Computed values

According to HSE06//r2SCAN+rVV10, the Br-capped Si(100)-(2×1) dimer surface, one Br per dimer atom, after F substitution of 1.7 Br per square nanometre (in-plane supercell area: 1.18 nm2) (remark: r2SCAN+rVV10 missed its lab check on level shifts) has a valence band maximum of the slab's upper half relative to vacuum of -6.42 eV and a lowest empty level of the top half of the slab, measured from vacuum of -4.71 eV.
According to HSE06//r2SCAN+rVV10, initially bare diamond(100), with symmetric dimers (2×1), after adsorbing 11.9 Cl per nm² (1.01 nm² cell) (remark: r2SCAN+rVV10 missed its lab check on level shifts; r2SCAN+rVV10's magnetism here may be an artefact) has a valence band maximum of the slab's upper half relative to vacuum of -6.37 eV and a lowest empty level of the top half of the slab, measured from vacuum of -3.06 eV.
According to r2SCAN+rVV10, HBr-covered rutile TiO2(110) (7.8 HBr/nm², initially bare) (in-plane supercell area: 1.15 nm2) (remark: a rebuilt layer, which a real surface needn't reach; sensitive to the slab's thickness) has a valence band maximum of the slab's upper half relative to vacuum of -7.44 eV and a lowest empty level of the top half of the slab, measured from vacuum of -6.43 eV.
At the r2SCAN+rVV10 level, hydroxylated monoclinic ZrO2(001), with 7.5 bridging OH per nm², after replacing 3.7 OH per nm² by Br (1.07 nm² cell) shows a valence band maximum of the slab's upper half relative to vacuum of -7.22 eV and a lowest empty level of the top half of the slab, measured from vacuum of -3.65 eV.
According to HSE06//r2SCAN+rVV10, the (0001) face of β-Si3N4 (6.0 OH + 6.0 NH per nm²) after adsorption of 1.3 HCl per nm² (in-plane supercell area: 1.50 nm2) (remark: a rebuilt layer, which a real surface needn't reach; the starting surface has a lower form) has a valence band maximum of the slab's upper half relative to vacuum of -7.45 eV and a lowest empty level of the top half of the slab, measured from vacuum of -1.36 eV.
According to HSE06//r2SCAN+rVV10, the H-capped Ge(100)-(2×1) dimer surface, one H per dimer atom, after Br substitution of 3.1 H per square nanometre (in-plane supercell area: 1.28 nm2) (remark: r2SCAN+rVV10 missed its lab check on level shifts) has a valence band maximum of the slab's upper half relative to vacuum of -6.04 eV and a lowest empty level of the top half of the slab, measured from vacuum of -4.26 eV.
At the r2SCAN+rVV10 level, the initially clean α-MoO3(010) surface with 5.4 O atoms per nm² each replaced by 2 Cl (in-plane supercell area: 1.29 nm2) (remark: a rebuilt layer, which a real surface needn't reach; the slab may be too thin) shows a valence band maximum of the slab's upper half relative to vacuum of -7.94 eV and a lowest empty level of the top half of the slab, measured from vacuum of -6.30 eV.
At the r2SCAN+rVV10 level, a wurtzite ZnO(10-10) slab with 4.5 hydrogen atoms adsorbed per square nanometer of its initially bare face (in-plane supercell area: 1.34 nm2) shows a valence band maximum of the slab's upper half relative to vacuum of -6.54 eV and a lowest empty level of the top half of the slab, measured from vacuum of -4.89 eV.
At the HSE06//r2SCAN+rVV10 level, GaAs(110) slab, initially bare, with H surface coverage of 3.0 atoms per square nanometre (in-plane supercell area: 1.35 nm2) (remark: r2SCAN+rVV10 missed its lab check on level shifts) shows a valence band maximum of the slab's upper half relative to vacuum of -5.27 eV and a lowest empty level of the top half of the slab, measured from vacuum of -3.74 eV.
At the r2SCAN+rVV10 level, GaN(0001) (initially 0.75 ML NH2 + 0.25 ML NH3 filling the Ga top sites) with 8.6 Br atoms per nm² in place of NH2 (in-plane supercell area: 1.05 nm2) (remark: a rebuilt layer, which a real surface needn't reach; the polar slab has an unscreened field) shows a valence band maximum of the slab's upper half relative to vacuum of -6.78 eV and a lowest empty level of the top half of the slab, measured from vacuum of -4.43 eV.
According to r2SCAN+rVV10, the initially clean α-Al2O3(1-102) surface with 4.1 O atoms per nm² each replaced by 2 Cl (in-plane supercell area: 1.22 nm2) (remark: a rebuilt layer, which a real surface needn't reach) has a valence band maximum of the slab's upper half relative to vacuum of -8.11 eV and a lowest empty level of the top half of the slab, measured from vacuum of -2.71 eV.
According to r2SCAN+rVV10, initially bare 4H-SiC(11-20), after adsorbing 1.9 F per nm² (1.07 nm² cell) (remark: this method missed its lab check on level shifts) has a valence band maximum of the slab's upper half relative to vacuum of -5.94 eV and a lowest empty level of the top half of the slab, measured from vacuum of -5.15 eV.
At the r2SCAN+rVV10 level, initially bare monoclinic WO3(001), after adsorbing 2.8 HF per nm² (1.08 nm² cell) shows a valence band maximum of the slab's upper half relative to vacuum of -8.43 eV and a lowest empty level of the top half of the slab, measured from vacuum of -6.32 eV.
At the r2SCAN+rVV10 level, a rearranged OH-bearing amorphous Ta2O5 surface at an adsorbed HCl coverage of 0.8 nm⁻² (in-plane supercell area: 1.27 nm2) (remark: one patch of a glass that a learned potential made; the starting surface has a lower form) shows a valence band maximum of the slab's upper half relative to vacuum of -6.92 eV and a lowest empty level of the top half of the slab, measured from vacuum of -3.40 eV.